Computed values

| Crystal | Symmetry | Functional | Remark | Energy of formation [eV per atom] |
|---|---|---|---|---|
| TiSn2Pt2S10 | P3m1 | r2SCAN+rVV10 | - | -0.7 |
| Ti2MoCo6Al3 | P4/mmm | mBEEF | doubtful: it includes the strain energy of another functional's geometry | -0.5 |